We ran r2SCAN on amorphous InGaZnO4 of low density (5.53 g/cm³) (remark: a learned potential made the glass; not checked against measurements) and found that its mean electron effective mass, me* is 0.254 m_0.
We ran TASK on amorphous In-Si oxide (In:Si = 5:1) (remark: a learned potential made the glass; not checked against measurements) and found that its mean electron effective mass, me* is 0.298 m_0.
We ran HSE06 on non-crystalline In-Ga-Zn oxide with In, Ga and Zn in a 2:2:1 molar ratio (remark: a learned potential made the glass; not checked against measurements) and found that its mean electron effective mass, me* is 0.262 m_0.
We ran r2SCAN on non-crystalline In-Ga-Zn oxide with In, Ga and Zn in a 3:1:2 molar ratio (remark: a learned potential made the glass; not checked against measurements) and found that its mean electron effective mass, me* is 0.213 m_0.
When amorphous In-Ga-Sn oxide (In:Ga:Sn = 1:1:1) is calculated with r2SCAN (remark: a learned potential made the glass; not checked against measurements), the mean electron effective mass, me* is 0.230 m_0, the ε∞ is 4.10 and the density is 6.24 g/cm³.
When a-In-Sb-O with an In:Sb atomic ratio of 5:1 is calculated with HSE06 (remark: a learned potential made the glass; not checked against measurements), the mean electron effective mass, me* is 0.221 m_0.